{"compound": "orthorhombic MnRbKF5", "space_group": "Pmmm, No. 47", "method": "CAM-B3LYP", "magnetization M [μ_B/atom]": 0.50}
{"compound": "orthorhombic Pt7Co2", "space_group": "Fmmm, No. 69", "method": "DFT (r2SCAN)", "magnetization M [μ_B/atom]": 0.70}
{"compound": "orthorhombic AgNaSc2Te4", "space_group": "Ima2, No. 46", "method": "PET-MAD-S 1.6 (machine-learned potential)", "bulk modulus [GPa]": 46}
{"compound": "triclinic Mo2Ag2O7", "system": "(100) plane strained biaxially by -1%", "method": "r2SCAN+rVV10", "remark": "doubtful", "harmonic mean of the directional hole effective masses [m₀]": 1.956}
{"compound": "tetragonal Rh2CrCa", "space_group": "P4/mmm, No. 123", "system": "pressure: 12 GPa", "method": "DFT (r2SCAN)", "remark": "doubtful", "atomic volume [Å3/atom]": 15.1}
{"compound": "orthorhombic C4H3F2N", "space_group": "Pbca, No. 61", "method": "r2SCAN+D3(BJ)", "remark": "doubtful", "harmonic mean of the directional hole effective masses [m₀]": 2.833}
{"compound": "tetragonal CdK2SiTe4", "space_group": "I-42m, No. 121", "system": "ε_biax = +3% in the (110) plane, all other strains zero", "method": "DFT (LDA)", "calculated lowest direct band-gap energy E_dir [eV]": 1.116}
{"compound": "AcRuCoO6", "space_group": "P-31m", "method": "DFT (r2SCAN)", "maximum local spin moment [Bohr magnetons]": 1.955, "ΔE relative to the P312 configuration [meV per atom]": 59.19}